r2SCAN meta-GGA gives the europium lutetium nitride EuLuN$_2$ [P4/nmm] an energy of formation of -1.54 eV/atom.
r2SCANh gives the cesium aluminum titanium sulfide CsAlTiS$_4$ [I-4] an energy of formation of -1.52 eV/atom.
DFT (PBE) gives U3Si [I4/mcm] an energy of formation of -0.25 eV/atom. Experimentally, it has a formation enthalpy of -22 kcal/mol (298 K).
r2SCAN+U predicts that CoSbF6 [R-3] has an energy of formation of -2.35 eV/atom.